First-principles data

rhombohedral GeSe by r²SCAN+rVV10 -> theoretical density 5.49 g/cm³, E_coh 3.57 eV per atom; vs observed: GeSe (Pnma): cohesive energy = 642 kJ/mol (heats of formation); GeSe (orthorhombic, Pnma): density = 5.529 g/cm³
PbGe2O6 (space group No. 162) by r2SCAN -> theoretical density 7.67 g/cm³, decomposition energy (negative if stable) 5 meV per atom, E_coh 4.61 eV per atom
CaMn4O8 (space group P-1) by r²SCAN+U -> theoretical density 3.91 g/cm³, decomposition energy (negative if stable) 43 meV per atom
intermetallic BaSn2 (space group No. 164) by rev-vdW-DF2 -> theoretical density 5.87 g/cm³, decomposition energy (negative if stable) -13 meV per atom, Fermi-level density of states 0.05 per eV per atom
intermetallic RuPt7 (space group No. 225) by r2SCAN -> theoretical density 19.91 g/cm³, decomposition energy (negative if stable) 33 meV per atom, Fermi-level density of states 1.50 per eV per atom
ordered Mg0.125Cd0.875O (space group No. 225) by HSE06 -> theoretical density 7.72 g/cm³, decomposition energy (negative if stable) 37 meV per atom
gallium aluminum nitride (Ga2AlN3) (space group No. 36) by r2SCAN -> theoretical density 5.22 g/cm³, decomposition energy (negative if stable) 1 meV per atom, E_coh 4.92 eV per atom
Bi4Te5S (space group R-3m) by r²SCAN+rVV10 -> theoretical density 7.44 g/cm³, decomposition energy (negative if stable) 3 meV per atom, E_coh 2.85 eV per atom
Zn4OS3 (space group P-43m) by r2SCAN -> theoretical density 4.47 g/cm³, decomposition energy (negative if stable) 79 meV per atom, E_coh 3.27 eV per atom
MgScTi(PO4)3 (space group No. 161) by r²SCAN+U -> theoretical density 3.00 g/cm³, decomposition energy (negative if stable) 34 meV per atom
lead lanthanum oxide (PbLa3O2) (space group No. 139) by r2SCAN -> theoretical density 7.58 g/cm³, decomposition energy (negative if stable) 7 meV per atom, E_coh 5.76 eV per atom, Fermi-level density of states 0.35 per eV per atom
HoPt4 (space group Imma) by r2SCAN -> theoretical density 18.51 g/cm³, decomposition energy (negative if stable) 24 meV per atom, Fermi-level density of states 0.64 per eV per atom